Formula & Symmetry & Method & Result \\
\hline
GaO$_6$RhZn$_3$ & R3m & r2SCAN & mean atomic volume 11 Å^3/atom \\
BaHf$_4$S$_8$ & R-3m & r2SCAN, from the Fermi surface & directionally averaged Drude plasma energy 2.82 eV \\